| formula | symmetry | case | theory | remark | result |
|---|---|---|---|---|---|
| amorphous gallium zinc oxide with an atomic Ga:Zn ratio of 2:1 | - | O atom (bonded to 1 Ga and 3 Zn at 1.87 to 2.10 Å), quenched structure 3, no defects | r2SCAN | such values missed their lab check; a learned potential made the glass | quadrupole coupling C_Q of ¹⁷O -3.78 MHz; field-gradient asymmetry η 0.62 |
| amorphous Ga-Zn oxide (Ga:Zn = 1:2) | - | O atom (bonded to 2 Ga and 1 Zn; 3.83 Å from the defect) at interstitial H (charge +1; as a hydroxyl; nearest metals Ga at 2.4 Å, Zn at 2.5 Å, Zn at 2.5 Å, Zn at 2.7 Å and Zn at 2.7 Å) | r2SCAN | such values missed their lab check; a learned potential made the glass; includes a lasting rearrangement of the glass | quadrupole coupling C_Q of ¹⁷O 4.91 MHz; field-gradient asymmetry η 0.52 |
| amorphous In-Ga-Zn oxide (In:Ga:Zn = 1:3:6) | - | O atom (bonded to 1 In and 2 Ga; 3.00 Å from the defect) at an O vacancy with one H 2.9 Å away (charge -1; as H on metal; the missing O was bonded to 1 Ga and 2 Zn; the metals nearest to the vacant site are Ga at 1.5 Å, Zn at 1.7 Å, Zn at 1.8 Å, Zn at 2.7 Å and Ga at 3.3 Å) | HSE06 on r²SCAN geometries | such values missed their lab check; a learned potential made the glass; metals trap two of the electrons, and in HSE06 such forms are almost never as stable as charge +1 | quadrupole coupling C_Q of ¹⁷O 5.22 MHz |
| reaction SiH3Cl* → SiH3* + Cl* on Si-terminated MnP-type RhSi(011) (axes b < a < c) precovered with 8.8 Cl per nm² | - | periodic surface cell of 1.58 square nanometres | rev-vdW-DF2 | not checked against measurements | reaction energy (each species adsorbed separately) -0.33 eV |
| the aqueous cleavage of the Si-O bond of SiF3-OSi(OH)3 (a cluster model of SiO2) by water (helped by acetic acid) | - | 3 further explicit waters, etchant at 1 mol/L, an alternative to the lowest path found, associative path | PBE0-D3(BJ)/SMD//B3LYP-D4 | this method missed its lab check | Gibbs energy barrier at 25 °C (largest rise from the reactants or any minimum reached first) 32.7 kJ/mol |
| hydroxylated monoclinic ZrO2 (-111) facet with 4.5 μ-OH groups per nm² | - | surface Zr atom (bonded to 6 O, and to O of the adsorbate; 1.2 Å below the adsorbate-free surface's top heavy atom) beside the adsorbed product of the step (O)2Zr(NEtMe)2* + H2O → (O)2Zr(NEtMe)(OH)* + HNEtMe (earlier: Zr(NEtMe)4 binds at O-H and loses NEtMe as HNEtMe, then the grafted group loses NEtMe as HNEtMe to another O-H), at a coverage of 0.75/nm² | PBEsol ΔSCF on r²SCAN+rVV10 geometries | its lab check passed, but had no case like this; its calibration, in a metal, may not carry over; the product may have lower forms; less sure for a transition metal in a compound | core-level Zr 3d5/2 binding energy (from the vacuum level of the adsorbate-free surface, calibrated to one measured line) 186.06 eV |
| InGaZnO4 | P2/m | W on In's site next to a vacancy of In, Ga and Zn ordered in rows, charge +1, spin 1/2, on the In site with 6 O at a mean 2.19 Å and the In site with 6 O at a mean 2.19 Å, about C1 symmetry, nucleus: In with 6 O at 2.07 to 2.47 Å, 4.05 Å from the atom with the most spin | PBEsol on HSE06 geometries | - | quadrupole coupling eQVzz/h of ¹¹⁵In -229 MHz; net spin on the atom (in its Voronoi cell) 0.000 electrons |
| amorphous phase of In-Ga-Zn-O with 5:1:6 cation stoichiometry | - | O atom (bonded to 4 Zn; 3.42 Å from the defect) at interstitial H (charge -1; as a hydroxyl; nearest metals Zn at 2.6 Å, In at 2.7 Å, Ga at 2.8 Å, Zn at 2.8 Å and In at 2.8 Å) | HSE06 on r²SCAN geometries | such values missed their lab check; a learned potential made the glass; it may ionize in a larger cell; metals trap two of the electrons, and in HSE06 such forms are almost never as stable as charge +1 | quadrupole coupling C_Q of ¹⁷O -2.01 MHz |
| fourth transition state in the aqueous cleavage of the B-N bond of B(NH2)(OH)-NHB(NH2)2 (a cluster model of boron nitride) by water | - | 3 further explicit waters, in pure water, associative path; at this point: H transfer | B3LYP-D4/C-PCM | - | B-N distance (bond to the leaving group) 1.666 Å; magnitude of the imaginary frequency 952 cm-1 |
| cristobalite-like germanium diselenide | #122 | Be incorporated on the Ge sublattice | r²SCAN+rVV10 with HSE06 band edges + a polaron self-interaction correction | a charge may not be stable | zero phonon line (electron capture at charge -1) 1.23 eV; relaxation energy (electron capture at charge -1) 0.60 eV; mean phonon energy (electron capture at charge -1) 26 meV; lower bound on the Huang Rhys factor (electron capture at charge -1) 23.3; classical barrier to nonradiative capture (electron capture at charge -1) 0.17 eV; emission width at 300 K (electron capture at charge -1) 0.43 eV |
| Al(CH3)3 adsorbed on the mixed aluminum/rhodium-terminated (110) face of RhAl already covered with 11.9 fluorine atoms per square nanometer | - | periodic surface cell of 1.01 square nanometres | rev-vdW-DF2 | the surface itself rearranges; the layer rearranges into a lower form than its reference; an adsorbed state may be short-lived; it may split as it lands; the layer has a lower arrangement that the search missed; may include a further rebuilding of the surface | shortest bond from adsorbate Al to surface Rh 2.92 Å; shortest bond from adsorbate Al to surface Al 2.97 Å; shortest bond from adsorbate C to surface Rh 2.23 Å; longest Al-C bond length within the adsorbate 2.30 Å |
| hexagonal Ti2AlC | #194 | Re interstitial defect | r2SCAN | - | magnetic moment of Re 0 μB; relaxation volume 10.0 Å³; shortest Re-Al distance 2.40 Å; shortest Re-Ti distance 2.63 Å |